Simulation summary

Formula, Space group, lab value, Functional, Computed band gap [eV]
VFe2Pt, "P4/mmm, no. 123", -, DFT (r2SCAN), 0.00
CuPt2F12, "P-1, no. 2", -, hybrid DFT (HSE06), 0.67
SrPTe3, P21/c, -, hybrid DFT (HSE06), 1.85
Pd4AuHgAs, P4/mmm, -, DFT (r2SCAN), 0.00
LaEuGa3O7, Cmm2, -, DFT (r2SCAN), 0.00
MnSnF6, Fm-3m, -, hybrid DFT (HSE06), 3.94
ordered Hf0.25Ti0.75Ga, "Pmma, no. 51", -, DFT (r2SCAN), 0.00
BiZrNbO6, "P-31c, no. 163", -, DFT (r2SCAN), 2.29
Hf4Bi2AsP, P-3m1, -, DFT (r2SCAN), 0.00
AgSn2Te3, "Immm, no. 71", -, r²SCAN+rVV10, 0.00
PuHCl2, "R3m, no. 160", -, hybrid DFT (HSE06), 2.98
chalcopyrite ZnSnSb2, -, "band gap = 0.4 eV (chalcopyrite, 298 K)", hybrid DFT (HSE06), 0.58
BeNiPdO4, Imma, -, r²SCAN+U, 0.33
CeFeSi-type GdTiGe, -, -, DFT (r2SCAN), 0.00
CaHg(CO3)2, "R-3, no. 148", -, hybrid DFT (HSE06), 3.78
Am2MoN4, "Fddd, no. 70", -, hybrid DFT (HSE06), 1.20
Ba3As2, "R-3c, no. 167", -, r²SCAN+rVV10, 1.00
AuInS2, "P63/mmc, no. 194", -, hybrid DFT (HSE06), 1.82
C18H10ClN3O3, P-1, -, hybrid DFT (HSE06), 3.63
Mg2UMoO6, "R3, no. 146", -, hybrid DFT (HSE06), 2.54
CaLaSbTe, "R3m, no. 160", -, hybrid DFT (HSE06), 0.81
Cd2FeGeO4, P1, -, hybrid DFT (HSE06), 1.66
C19H15BrN2O, P-1, -, hybrid DFT (HSE06), 2.49
SrPdF4, "I4/mcm, no. 140", -, hybrid DFT (HSE06), 3.61